CsMn2SbS (space group No. 107) | PBE, unrelaxed | PBE average altermagnetic splitting: 0.202 eV | largest altermagnetic splitting between spin-up and spin-down bands in PBE: 0.57 eV | maximum site-resolved magnetic moment calculated with PBE: 3.62 μB
Fe2Ga9 (space group No. 139) | PBE, unrelaxed | PBE average altermagnetic splitting: 0.079 eV | largest altermagnetic splitting between spin-up and spin-down bands in PBE: 0.49 eV | PBE current spin polarization along the optimal direction: 14 % | maximum site-resolved magnetic moment calculated with PBE: 1.74 μB
KOsO2F2 (space group No. 20) | PBE, unrelaxed | PBE average altermagnetic splitting: 0.000 eV | largest altermagnetic splitting between spin-up and spin-down bands in PBE: 0.00 eV | PBE current spin polarization along the optimal direction: 0.0 % | maximum site-resolved magnetic moment calculated with PBE: 0.00 μB